{"compound": "interstitial hydrogen near the interface of nitridated SiO2 on 4H-polytype SiC(11-20)", "system": "on the a-SiO2 side, 2.1 Å from interface 1, bonds: 1 N at charge +1, 1 Si at charge -1", "method": "TASK", "remark": "one site in one model; one charge is only metastable; its rebonding leaves an atom further out short of a bond; its depth differs with its charge; the same calculation in HSE06 missed its lab check", "transition level above valence band of 4H-SiC (+1/0) [eV]": 3.03}
{"compound": "the reaction Ir(MeCp)(cod)* → Ir(cyclo[CCH2CH2CHCHCH2CH2CH])(MeCp)* + H* on Ir(111) precovered with 5.6 CO per nm²", "system": "1.61 nm² cell, cod: 1,5-cyclooctadiene", "method": "harmonic transition-state theory on r2SCAN+rVV10//rev-vdW-DF2", "remark": "the same calculation in rev-vdW-DF2 missed its lab check on clean surfaces' barriers; any barrier to entering the layer is left out; may be too fast, as any rise to the separated fragments isn't counted", "log10 of the reaction probability per collision from the gas (300 °C, if the layer doesn't block it)": 0.0}
{"compound": "a Ga dangling bond (backed by three As) with Ge in place of the Ga near the interface of Al2O3 on In0.5Ga0.5As(110)", "system": "0.8 Å into the In0.5Ga0.5As from interface 2, the lower (110) face of In0.5Ga0.5As against Al2O3", "method": "HSE", "remark": "one site in one model; shallow levels aren't counted", "stable charge with the Fermi level at the VBM of In0.5Ga0.5As [e]": 2, "stable charge with the Fermi level at the CBM of In0.5Ga0.5As [e]": 0.00}
{"compound": "cobalt (Co)", "space_group": "P63/mmc, no. 194", "system": "under isotropic tensile stress", "method": "GGA-PBEsol", "remark": "past the first instability in PBEsol", "magnetic moment (per 2-atom cell, at 8% mean linear strain) [μB]": 3.48, "magnetic moment (per 2-atom cell, at 10% mean linear strain) [μB]": 3.55, "magnetic moment (per 2-atom cell, at 12% mean linear strain) [μB]": 3.63, "magnetic moment (per 2-atom cell, at 14% mean linear strain) [μB]": 3.69, "magnetic moment (per 2-atom cell, at 16% mean linear strain) [μB]": 3.75, "magnetic moment (per 2-atom cell, at 18% mean linear strain) [μB]": 3.8}
{"compound": "low-density a-InGaZnO4 (ρ = 4.75 g/cm³)", "system": "O atom (of a hydroxyl; neighbours Zn at 1.98 Å (which has 4 O), Zn at 2.10 Å (3 O), In at 2.44 Å (5 O); H at 0.976 Å; 0.98 Å from the defect) at two interstitial H from a split H2 (charge 0; as one H on metal and a hydroxyl; the metals nearest to either H are In at 1.7 Å, Zn at 2.4 Å, Zn at 2.4 Å, In at 2.8 Å and Zn at 3.4 Å)", "method": "HSE06 on r2SCAN geometries", "remark": "such values missed their lab check; a learned potential made the glass; the structure isn't a minimum in HSE06", "quadrupole coupling C_Q of ¹⁷O [MHz]": -5.76, "field-gradient asymmetry η": 0.36}
{"compound": "Cl/Si(100)-(2×1) (two Cl per dimer, one on each atom)", "system": "one impact of a neutral 75 eV Ar atom, incident along the surface normal, aim point 0.1 Å from the topmost Si, trajectory 0.75 Å from Cl (1.9 Å above the top) and 0.10 Å from a top Si, T = 0 K, at peak force on the projectile", "method": "r²SCAN", "remark": "not checked against measurements; one trajectory, not a mean", "potential energy (relative to the slab at rest and the projectile far away) [eV]": 26.18}
{"compound": "an interstitial O2 molecule in amorphous In-Ga oxide (In:Ga = 3:1)", "system": "at a site beside a void where it rests at charge 0 as a triplet O2 molecule, with O bonded to In at 2.36 Å, and O bonded to In at 2.50 Å, Fermi level at the conduction band minimum, against O2 gas", "method": "HSE", "remark": "a learned potential made the glass; not checked against measurements, and a related check on crystals missed; without dispersion; one site in one model; includes a lasting rearrangement of the glass", "formation energy (charge -1) [eV]": 0.36, "formation energy (charge -2) [eV]": 0.08}
{"compound": "nickel monoaluminide (NiAl)", "space_group": "Pm-3m, no. 221", "system": "Fe_Ni at the (112) APB, 1/2[11-1] translation across the fault plane", "method": "r²SCAN", "magnetic moment of Fe (on the site nearest the fault plane) [μB]": 2.28, "magnetic moment of Fe (far from the fault) [μB]": 1.44}
{"compound": "GaN(10-10), with one OH on each top Ga and one H on each top N", "system": "etch step *Ga + *OH + HF(g) + NH3(g) → *Ga-F + H2O(g) + NH3(g) (HF turning OH into H2O, with NH3 as the proton's relay), 0.99 nm² cell", "method": "r2SCAN+rVV10", "remark": "not checked against measurements; a higher saddle may lie on the way; the saddle covers only a later part of the step", "activation barrier (from the start of the path) [eV]": 0.26, "transition-state energy (relative to the separated reactants) [eV]": -1.30, "overall barrier (largest rise from any state to a later one, desorption included) [eV]": 1.31}
{"compound": "A-type lanthanum oxide", "system": "Au(La)", "method": "r2SCAN with HSE06 band edges", "remark": "spin-orbit coupling matters here, and is left out; less sure for a partly filled d or f shell; r2SCAN misplaces the host's 4f levels; the host's gap may be too narrow", "transition level above valence band (0/-2) [eV]": 2.27, "transition level below conduction band (0/-2) [eV]": 3.01, "transition level above valence band (-2/-4) [eV]": 3.80, "transition level below conduction band (-2/-4) [eV]": 1.49}
{"compound": "vanadium aluminum carbide (V2AlC)", "space_group": "P63/mmc, no. 194", "system": "Au(Al)", "method": "RPBE on r2SCAN geometries", "remark": "not checked against measurements", "solution energy (against bulk Au and bulk Al) [eV]": 0.39}
{"compound": "amorphous multicomponent oxide with In, Ga and Zn cations in a mole ratio of 3:2:1", "system": "O atom (bonded to 2 In and 1 Ga; 3.27 Å from the defect) at an O vacancy holding one H (charge +1; as H on metal; the missing O was bonded to 2 In and 2 Ga; nearest metals Ga at 1.8 Å, Ga at 2.1 Å, In at 2.5 Å, In at 2.6 Å and In at 3.6 Å)", "method": "HSE06 on r2SCAN geometries", "remark": "such values missed their lab check; a learned potential made the glass", "quadrupole coupling C_Q of ¹⁷O [MHz]": -3.95}
{"compound": "4H-silicon carbide", "space_group": "P63mc, no. 186", "system": "Ti(Si)–O(i), most favourable atomic arrangement for each defect charge", "method": "DD-r2SCAN", "remark": "not checked against measurements", "lowest principal value of the elastic dipole (positive if it expands the crystal) (charge 0) [eV]": 12.6, "middle principal value of the elastic dipole (positive if it expands the crystal) (charge 0) [eV]": 16.6, "highest principal value of the elastic dipole (positive if it expands the crystal) (charge 0) [eV]": 36.4}
{"compound": "monoclinic hafnium oxide", "system": "Se(O), charge +3, spin 1/2, on the O site with 3 Hf at a mean 2.08 Å, about C1 symmetry, nucleus: O with 4 Hf at 2.11 to 2.27 Å, 2.89 Å from the atom with the most spin", "method": "r2SCAN on HSE06 geometries", "remark": "this charge is never the stable one", "quadrupole coupling eQVzz/h of ¹⁷O [MHz]": -0.94, "net spin on the atom (in its Voronoi cell) [electrons]": 0.022}
{"compound": "AlTi2C", "space_group": "P63/mmc, no. 194", "system": "Rh diffusion via vacancies, replacing aluminum, with an aluminum-site vacancy as its partner", "method": "RPBE on r2SCAN geometries", "remark": "the same calculation in r2SCAN missed its lab check; diffusion in real samples may be far faster", "activation energy of diffusion with equilibrium vacancies (against bulk Al) [eV]": 3.36}
{"compound": "amorphous multicomponent oxide with In, Ga and Zn cations in a mole ratio of 2:1:1", "system": "O atom (bonded to 1 In, 1 Ga and 2 Zn; 3.56 Å from the defect) at an O vacancy holding one H (charge -1; as H on metal; the missing O was bonded to 1 In and 2 Ga; nearest metals Ga at 1.9 Å, Ga at 2.0 Å, In at 2.3 Å, In at 3.0 Å and Zn at 3.5 Å)", "method": "HSE06 on r2SCAN geometries", "remark": "such values missed their lab check; a learned potential made the glass; it may ionize in a larger cell; metals trap two of the electrons, and in HSE06 such forms are almost never as stable as charge +1", "quadrupole coupling C_Q of ¹⁷O [MHz]": 2.79}
{"compound": "F⁻ attack on a Si(GeH3)(OH)2-GeH3 cluster representing SiGe with Si–Ge bond rupture in aqueous medium", "system": "2 additional explicit water molecules, 1 M etchant, associative mechanism", "method": "LC-ωPBE-D3(BJ)/SMD//B3LYP-D4", "remark": "this method missed its lab check; ωB97M-V's barriers for Ge and SiGe are far above those from measured etch rates", "Gibbs energy barrier at 25 °C (largest rise from the reactants or any minimum reached first) [kJ/mol]": 34.5, "log10 of the Eyring rate per bond in s⁻¹ (25 °C, 1 mol/L of etchant)": 6.7}
{"compound": "amorphous In-Ga-O with In:Ga = 1:5", "system": "O atom (bonded to 3 Ga; 3.07 Å from the defect) at interstitial H (charge +1; as a hydroxyl; nearest metals Ga at 2.3 Å, In at 2.4 Å, Ga at 2.5 Å, In at 2.7 Å and Ga at 2.8 Å)", "method": "LAK on r2SCAN geometries", "remark": "such values missed their lab check; a learned potential made the glass", "quadrupole coupling C_Q of ¹⁷O [MHz]": 5.40}
{"compound": "amorphous In-Zn oxide (In:Zn = 5:1)", "system": "In atom (neighbours O at 2.02, 2.05, 2.11, 2.22 and 2.23 Å; nearest metal In at 3.26 Å; 2.85 Å from the defect) at interstitial H (charge +1; as a hydroxyl; nearest metals In at 2.6 Å, In at 2.8 Å, In at 2.9 Å, In at 2.9 Å and In at 3.1 Å)", "method": "r²SCAN", "remark": "such values missed their lab check, which had only other elements; a learned potential made the glass", "quadrupole coupling C_Q of ¹¹⁵In [MHz]": 259, "field-gradient asymmetry η": 0.66}
{"compound": "the reaction Rh(CH2CHCHCH2)(Cp)* → Rh(CH2CHCHCH2)* + (Cp)* on Rh(111) precovered with 7.6 CO per nm²", "system": "1.57 nm² cell", "method": "harmonic transition-state theory on rev-vdW-DF2", "remark": "this method missed its lab check on clean surfaces' barriers; may be too fast, as any rise to the separated fragments isn't counted", "log10 of the reaction probability per collision from the gas (300 °C, if the layer doesn't block it)": 0.0}
{"compound": "H-decorated O vacancy near the interface of amorphous HfO2 on amorphous SiO2 (interface model 2)", "system": "1.0 Å into the a-HfO2 from interface 1", "method": "r²SCAN", "remark": "one site in one model; not checked against measurements", "binding energy (positive if bound) relative to a free H atom (charge +1 before and after) [eV]": 3.84, "binding energy (positive if bound) relative to a free H atom (Fermi level at the CBM of amorphous HfO2) [eV]": 2.51}
{"compound": "Cr-doped wurtzite GaN with Cr on 25% of cation sites", "system": "relaxed lattice parameters and positions (zero stress), one Ga36Cr12N48 SQS, no configurational averaging", "method": "HSE", "remark": "not checked against measurements; an electronic state is unsure", "lattice constant a [Å]": 3.214, "lattice constant c [Å]": 5.120}
{"compound": "reconstructed clean β-Si3N4(0001)", "system": "one impact of a neutral 25 eV N atom, normal incidence, impact line 1.78 Å from a N atom 0.8 Å below the top and 0.46 Å from a Si atom 1.9 Å below the top, slab at 0 K", "method": "PBEsol on r2SCAN geometries", "remark": "not checked against measurements; one trajectory, not a mean", "lasting energy change (of the relaxed slab holding the N and whatever left it, at rest, over the untouched slab and the free projectile) [eV]": -2.02}
{"compound": "amorphous Ga-Zn oxide (Ga:Zn = 1:5)", "system": "O atom (bonded to 3 Zn; 3.95 Å from the defect) at interstitial H (charge +1; as a hydroxyl; nearest metals Zn at 2.6 Å, Zn at 2.6 Å, Zn at 2.7 Å, Zn at 3.1 Å and Ga at 3.4 Å)", "method": "r²SCAN", "remark": "such values missed their lab check; a learned potential made the glass; includes a lasting rearrangement of the glass", "quadrupole coupling C_Q of ¹⁷O [MHz]": 4.83, "field-gradient asymmetry η": 0.37}
{"compound": "h-boron nitride", "space_group": "P63/mmc, no. 194", "system": "C(B)–V(B), at the measured lattice, charge 0, spin 1, about Cs symmetry, nucleus: B with 3 N at 1.40 to 1.46 Å, 1.4 Å from the atom with the most spin", "method": "PBEsol on HSE06 geometries", "remark": "not fully relaxed", "isotropic ¹¹B hyperfine coupling a [MHz]": -2.13, "axial ¹¹B hyperfine coupling b (A∥ = a + 2b) [MHz]": 3.13, "quadrupole coupling eQVzz/h of ¹¹B [MHz]": 3.23, "net spin on the atom (in its Voronoi cell) [electrons]": 0.008}
{"compound": "Cl impurity at the bcc W Σ5 (310)[001] symmetric tilt GB", "system": "on W sites, solute coverage 3.15 atoms/nm²", "method": "r2SCAN + Landauer transport", "remark": "this method missed its lab check on pure metals' clean boundaries; the solute changed the boundary's structure; may not be converged", "specific resistance added to the clean boundary's [fΩ m²]": 0.51, "specific resistance [fΩ m²]": 1.65, "mean electron reflection probability [%]": 58.9, "Landauer conductance per area [×10¹⁵ S/m²]": 0.3574}
{"compound": "ZrSiO4", "space_group": "I41/amd", "system": "vacancy of Si, net spin 1 μB at charge -3 and 0 μB at charge -4", "method": "r²SCAN", "remark": "one charge is never the lowest (negative U); this method missed its lab check", "transition level above valence band (-3/-4) [eV]": 1.98, "transition level below conduction band (-3/-4) [eV]": 3.25}
{"compound": "surface reaction CH3NCCH(a) → CH3N(a) + CHC(a) on (Sc,Si)-terminated ScSi(010) in the c < a < b axis convention", "method": "harmonic transition-state theory on optB88-vdW//rev-vdW-DF2", "remark": "the same calculation in rev-vdW-DF2 missed its lab check on barriers", "log10 of the forward rate constant in s⁻¹ (200 °C)": -0.3, "log10 of the forward rate constant in s⁻¹ (300 °C)": 2.1, "log10 of the forward rate constant in s⁻¹ (400 °C)": 3.7, "log10 of the backward rate constant in s⁻¹ (300 °C, per site at unit coverages)": 7.8}
{"compound": "rhombohedral lanthanum aluminate", "space_group": "R-3c, no. 167", "system": "Bi(La)", "method": "r²SCAN", "remark": "this charge state isn't settled", "distance from the Bi atom to its nearest neighbour, O (charge -2) [Å]": 2.52, "displacement of the Bi atom from the lattice site (charge -2) [Å]": 0.07}
{"compound": "InAs (F-43m) with P replacing 1.56% of the As atoms (2.8×10²⁰ cm⁻³)", "system": "neutral dopant repeated periodically, cell clamped at the dopant-free r2SCAN+rVV10 lattice, SO coupling ignored", "method": "TASK on r2SCAN geometries", "remark": "the same calculation in HSE06 missed its lab check", "calculated change in the band gap on doping (between the host-like band edges) [eV]": 0.007}
{"compound": "reaction SiH3N(CH3)2* → N(CH3)2* + SiH3* on Si-terminated PtSi(011) (axes b < a < c) precovered with 3.8 PF3 per nm²", "system": "simulation cell of 1.58 nm² in the surface plane", "method": "r2SCAN+rVV10//rev-vdW-DF2", "remark": "the same calculation in rev-vdW-DF2 missed its lab check on clean surfaces' barriers; the barrier may be far too high, as the path may not begin at the reactant's lowest pose; counts from the reactant's rearranged layer; the top may be too high, as its layer is in a higher form than the reactant's", "energy of the transition state less that on the clean surface, both relative to the gas [eV]": 0.55}
{"compound": "alpha-quartz SiO2", "space_group": "P3221", "system": "S on O's site next to Zr on Si's site, net spin 0 μB at charge +2 and 1 μB at charge +1, in a metastable form at charge +2", "method": "r²SCAN", "remark": "it has rearranged away from the named sites; this method missed its lab check", "transition level above valence band (+2/+1) [eV]": 0.01, "transition level below conduction band (+2/+1) [eV]": 6.60}